Computed values

PET-OMat-S (machine-learned potential) gives Rb₂SBr₆ (Fm3̄m, cubic) (remark: without LO-TO splitting) a top zone-centre optical mode of 293 cm^-1. DFT (LDA) gives beta1-Cu3Al (Fm-3m) (+1% uniaxial strain along [001]) (remark: without LO-TO splitting) a top zone-centre optical mode of 301 cm^-1.